Calculated properties

LDA on r2SCAN+rVV10 geometries run on short-circuited Pt(111)/Hf0.5Zr0.5O2(111)/Pt(111) capacitor with the film in the ferroelectric Pca2_1 phase, 6 cation planes thick, ordered alloy, fcc Pt strained to fit the film, abrupt single-domain model, polarization counted from cubic fluorite, with 1/2 O added and 1/2 H added for each outermost cation at its top interface, polarized toward the top interface (remark: the same calculation in HSE06 missed its lab check; an electrode reconstructed) finished: φBn at the interface where P points from the electrode into the film = 2.14 eV, n-type Schottky barrier with polarisation pointing towards the interface = 2.39 eV, hole Schottky barrier height with polarization pointing away from the interface = 1.82 eV, φBp at the interface where P points from the film into the electrode = 1.57 eV
HSE06 band edges on the r2SCAN+rVV10 line-up run on (001)-oriented polar orthorhombic Hf0.5Zr0.5O2 (space group Pca2_1) between short-circuited titanium-terminated TiN(111) electrodes, 8 cation planes thick, ordered alloy, rock-salt TiN strained to fit the film, abrupt single-domain model, polarization counted from cubic fluorite, with Ta in place of all the outermost cations and 1/2 O added for each outermost cation at its top interface, polarized toward the top interface (remark: this method missed its lab check) finished: φBn at the interface where P points from the electrode into the film = 1.35 eV, n-type Schottky barrier with polarisation pointing towards the interface = 1.59 eV, hole Schottky barrier height with polarization pointing away from the interface = 4.42 eV, φBp at the interface where P points from the film into the electrode = 4.18 eV
PBEsol on r2SCAN+rVV10 geometries run on ferroelectric orthorhombic (Pca2_1) Hf0.5Zr0.5O2(001) sandwiched between RuAl(110) electrodes under short-circuit conditions, 8 cation planes thick, ordered alloy, CsCl-type RuAl strained to fit the film, abrupt single-domain model, polarization counted from cubic fluorite, with 1/2 O removed and 1/2 N added for each outermost cation at its top interface, polarized toward the top interface (remark: the same calculation in HSE06 missed its lab check) finished: φBn at the interface where P points from the electrode into the film = 1.38 eV, n-type Schottky barrier with polarisation pointing towards the interface = 1.42 eV, hole Schottky barrier height with polarization pointing away from the interface = 2.66 eV, φBp at the interface where P points from the film into the electrode = 2.62 eV
LDA on r2SCAN+rVV10 geometries run on short-circuited Ir(111)/Hf0.5Zr0.5O2(111)/Ir(111) capacitor with the film in the ferroelectric Pca2_1 phase, 6 cation planes thick, ordered alloy, fcc Ir strained to fit the film, abrupt single-domain model, polarization counted from cubic fluorite, with 1/2 N added for each outermost cation at its top interface, polarized away from the top interface (remark: the same calculation in HSE06 missed its lab check) finished: φBn at the interface where P points from the electrode into the film = 2.41 eV, n-type Schottky barrier with polarisation pointing towards the interface = 1.95 eV, hole Schottky barrier height with polarization pointing away from the interface = 1.54 eV, φBp at the interface where P points from the film into the electrode = 2.01 eV
HSE06 band edges on the r2SCAN+rVV10 line-up run on MFM capacitor at V = 0 (film: Pca21 Hf0.5Zr0.5O2 (001), both electrodes: W (110)), N = 8 cation planes, ordered solid solution, bcc W coherently strained to the film, abrupt single-domain slab, P measured from cubic Fm-3m fluorite, one monolayer of Ta in place of the top electrode's first plane, polarized away from the top interface (remark: this method missed its lab check) finished: φBn at the interface where P points from the electrode into the film = 1.79 eV, n-type Schottky barrier with polarisation pointing towards the interface = 2.46 eV, hole Schottky barrier height with polarization pointing away from the interface = 3.99 eV, φBp at the interface where P points from the film into the electrode = 3.33 eV
TASK on r2SCAN+rVV10 geometries run on MFM capacitor at V = 0 (film: Pca21 Hf0.5Zr0.5O2 (111), both electrodes: Ru (0001)), 6 cation monolayers, chemically ordered alloy, epitaxially strained hcp Ru, ideal abrupt monodomain, nonpolar reference cubic fluorite, Al substituted for the electrode metal in the plane next to the film at the top interface, P pointing toward the bottom, away from the top interface (remark: the same calculation in HSE06 missed its lab check) finished: φBn at the interface where P points from the electrode into the film = 1.53 eV, n-type Schottky barrier with polarisation pointing towards the interface = 2.41 eV, hole Schottky barrier height with polarization pointing away from the interface = 3.79 eV, φBp at the interface where P points from the film into the electrode = 2.91 eV
LDA on r2SCAN+rVV10 geometries run on shorted capacitor of wurtzite Al0.67Sc0.33N (0001) on Pt(111) and under W-ended WN(0001), 8 cation planes thick, ordered alloy with zigzag chains of the rarer cation, fcc Pt and NiAs-type WN strained to fit the film, abrupt single-domain model, polarized toward the top interface (remark: the same calculation in HSE06 missed its lab check) finished: φBn at the interface where P points from the electrode into the film = 1.47 eV, n-type Schottky barrier with polarisation pointing towards the interface = 1.16 eV, hole Schottky barrier height with polarization pointing away from the interface = 1.23 eV, φBp at the interface where P points from the film into the electrode = 1.54 eV
TASK on r2SCAN+rVV10 geometries run on MFM capacitor at V = 0 (film: Pca21 ZrO2 (111), both electrodes: Ru (0001)), 6 cation planes thick, hcp Ru strained to fit the film, abrupt single-domain model, polarization counted from cubic fluorite, with 1/2 O removed for each outermost cation at its top interface, polarized toward the top interface (remark: the same calculation in HSE06 missed its lab check) finished: φBn at the interface where P points from the electrode into the film = 1.88 eV, n-type Schottky barrier with polarisation pointing towards the interface = 1.74 eV, hole Schottky barrier height with polarization pointing away from the interface = 3.21 eV, φBp at the interface where P points from the film into the electrode = 3.36 eV